First-principles data

chalcopyrite magnesium silicon phosphide, gap: G0W0, wavelength: 193, period: 100, width: 30, height: 150 by r²SCAN with the gap of G0W0@r²SCAN, with independent particles → refractive index n of the film at 193 nm 2.39, imaginary part of the film's refractive index at 193 nm 2.64
Ni2GaAl2 (space group P-3m1), gap: HSE06, wavelength: 193, period: 100, width: 30, height: 150 by PBEsol, with independent particles → refractive index n of the film at 193 nm 1.36, imaginary part of the film's refractive index at 193 nm 2.31
orthorhombic CrVO4 (space group Cmcm), gap: HSE06, wavelength: 193, period: 100, width: 30, height: 300 by r²SCAN+U with the gap of HSE06, with independent particles → refractive index n of the film at 193 nm 2.52, imaginary part of the film's refractive index at 193 nm 1.44
Rb2OsO5 (space group I4mm), gap: own by r²SCAN with the gap of VASP's r²SCAN, with independent particles → refractive index n of the film at 193 nm 1.59, imaginary part of the film's refractive index at 193 nm 0.07
MgVO3 (space group Cmcm), gap: G0W0, wavelength: 193, period: 100, width: 30, height: 150 by r²SCAN+U with the gap of VASP's G0W0@r²SCAN, with independent particles → refractive index n of the film at 193 nm 2.49, imaginary part of the film's refractive index at 193 nm 0.58
ferrous pseudobrookite (iron dititanate), gap: HSE06, wavelength: 193, period: 100, width: 30, height: 100 by r²SCAN+U with the gap of HSE06, with independent particles → refractive index n of the film at 193 nm 2.18, imaginary part of the film's refractive index at 193 nm 1.12
antifluorite Rh2As, gap: HSE06, wavelength: 193, period: 100, width: 30, height: 150 by PBEsol, with independent particles → refractive index n of the film at 193 nm 1.39, imaginary part of the film's refractive index at 193 nm 1.46
SrThN2 (space group R-3m), gap: G0W0, wavelength: 193, period: 100, width: 30, height: 150 by r²SCAN with the gap of G0W0@r²SCAN, with independent particles → refractive index n of the film at 193 nm 2.39, imaginary part of the film's refractive index at 193 nm 1.32